Crystal	Space group	Functional	Result
rhombohedral Tl₂SrO₂	R3̄m, rhombohedral	r²SCAN+rVV10	volume 20.5 Å³/atom
tetragonal SbOI	P4/nmm, tetragonal	DFT-r2SCAN	mean electron mass within the layers in r2SCAN 0.20 mₑ